Simulation summary

When LiAlV₂O₄ (#10) is calculated with r2SCAN+U, the volume per atom is 8.9 Å³ per atom. When SrTiC (C2/m) is calculated with DFT-r2SCAN, the volume per atom is 28.0 Å³ per atom. When CaRu₂O₆ (#162) is calculated with DFT-HSE06, the calculated electronic band gap is 2.37 eV. We ran r2SCAN+rVV10 on ordered BeTe₀.₅Se₀.₅ (#115) and found that its net spin moment is 0.00 μ_B/atom.